DFT results

We ran r2SCAN+rVV10 on the reaction MoCl5 → MoCl4* + Cl* on clean (100)-oriented TiN surface (1.16 nm² supercell) and found that its Mo–Cl separation at the saddle point for the bond that breaks is 3.46 Å, its lower limit of the transition-state imaginary frequency is 65 cm^-1 and its zero-point energy correction to the transition-state energy relative to the separated reactants is 0.03 eV.
When the reaction MoO2Cl2 → MoO2Cl* + Cl* on bare (111) face of platinum (1.07 nm² supercell) is calculated with r2SCAN+rVV10 (remark: its electronic state is in doubt), the Mo–Cl separation at the saddle point for the bond that breaks is 3.73 Å, the lower limit of the transition-state imaginary frequency is 55 cm^-1 and the zero-point energy correction to the transition-state energy relative to the separated reactants is -0.01 eV.
We ran r2SCAN+rVV10 on the etch step *MoOCl2 + *Cl → MoOCl3(g) (the Mo is an adatom, and takes Cl from the terrace) on Mo(110) with its terrace covered by 3.6 Cl per nm² (1.12 nm² surface cell) (remark: the saddle may be that of another motion) and found that its Mo-Cl separation at the saddle point (bond formed in the reaction) is 2.61 Å, its Mo–Cl separation at the saddle point (shortest of 3 bonds broken in the reaction) is 2.59 Å, its Mo–Cl separation at the saddle point (longest of 3 bonds broken in the reaction) is 4.51 Å and its lower limit of the imaginary vibrational frequency at the transition state is 48 cm^-1.
We ran r2SCAN+rVV10 on the reaction MoCl3* → MoCl2* + Cl* (further dissociation; following MoCl5 → MoCl4* + Cl* and then MoCl4* → MoCl3* + Cl*; the grafted Mo is bonded to five Co of the surface) on Co(0001) surface, no adsorbates or surface termination groups (0.84 nm² surface cell) (remark: the reference surface isn't in its lowest form) and found that its transition-state interatomic distance of the Mo–Cl bond broken in the reaction is 2.96 Å and its lower limit of the transition-state imaginary frequency is 95 cm^-1.